First-principles data

formula & system & theory & remark & TS bond length of the new C-H bond [angstrom] & TS bond length of the scissile Al-C bond [angstrom] & TS bond length of the scissile N-H bond [angstrom] & lower bound on the magnitude of the unstable-mode frequency at the transition state [cm^-1] \\
\hline
otherwise clean AlN(10-10) & reaction C2H5* + H* → C2H6(g) (recombinative desorption) at two top atoms that face each other across a trough (Al-C2H5 and N-H), 1.23 nm² cell & r²SCAN+rVV10 & the saddle covers only part of the step & 1.39 & 2.14 & 1.41 & 1307 \\